First-principles data

gaseous WF5(OiPr), name: pentafluoro(isopropoxo)tungsten by ωB97M-V//ωB97X-D3(BJ) (remark: not checked against measurements) → vertical ionization energy 11.97 eV, vertical electron affinity 1.97 eV, adiabatic electron affinity 2.54 eV, anion vertical detachment energy 3.17 eV
gaseous ZrCl4(OH2), name: aquatetrachlorozirconium by PBE0-D3(BJ)//ωB97X-D3(BJ) (remark: not checked against measurements) → vertical ionization energy 10.85 eV, adiabatic ionization energy 9.98 eV, vertical electron affinity 0.89 eV, adiabatic electron affinity 1.42 eV, anion vertical detachment energy 2.02 eV
gaseous MoOI2, name: diiodooxomolybdenum by ωB97M-V//ωB97X-D3(BJ) (remark: not checked against measurements; unsure, as CCSD(T) disagrees) → vertical ionization energy 8.95 eV
gaseous WF5(NHMe), name: pentafluoro(methylamido)tungsten by ωB97M-V//ωB97X-D3(BJ) (remark: not checked against measurements) → vertical ionization energy 10.73 eV, vertical electron affinity 2.20 eV, adiabatic electron affinity 2.69 eV, anion vertical detachment energy 3.22 eV
gaseous InO(OH), name: hydroxooxoindium by CCSD(T)//ωB97X-D3(BJ) (remark: not checked against measurements) → vertical ionization energy 9.64 eV, adiabatic ionization energy 9.41 eV, vertical electron affinity 0.77 eV, adiabatic electron affinity 1.52 eV, anion vertical detachment energy 2.82 eV
gaseous SnH2(PH3), name: dihydrido(phosphine)tin by PBE0-D3(BJ)//ωB97X-D3(BJ) (remark: not checked against measurements) → vertical ionization energy 7.94 eV, adiabatic ionization energy 7.42 eV, adiabatic electron affinity (the anion is in loosely held pieces) 0.66 eV, anion vertical detachment energy (the anion is in loosely held pieces) 1.35 eV
gaseous HfHCl3, name: trichlorohydridohafnium by r2SCAN-D4//ωB97X-D3(BJ) (remark: not checked against measurements) → vertical ionization energy 11.23 eV, adiabatic ionization energy 10.43 eV, vertical electron affinity 0.57 eV, adiabatic electron affinity 0.99 eV, anion vertical detachment energy 1.96 eV
gaseous TeCl(SH), name: chloro(sulfanyl)tellurium by ωB97M-V//ωB97X-D3(BJ) (remark: not checked against measurements) → vertical ionization energy 8.81 eV, adiabatic ionization energy 8.60 eV, vertical electron affinity 0.55 eV, adiabatic electron affinity 1.99 eV, anion vertical detachment energy 3.53 eV